First-principles data

formula  symmetry  method  lowest zone-centre optic mode frequency (negative when imaginary) [cm^-1]
Ti₂GaAl  Pmmm  PET-MAD-S 1.6 (machine-learned potential)  146.5
WMoS2Se2  Pm  PET-OMAD-S+D3(BJ) (machine-learned potential)  31.21
TiSnS₄  Imma  PET-MAD-S 1.6 (machine-learned potential)  58.27
Ru2CoNi  Pmmm  SevenNet-l3i5 (machine-learned potential)  34.31